DFT results

formula & symmetry & system & functional & WF [eV] \\
\hline
Ru2TiSb & I4/mmm & (100) surface & r2SCAN+rVV10 & 4.26 \\
MoPt2 & Immm & (051) surface & DFT-r2SCAN & 5.19 \\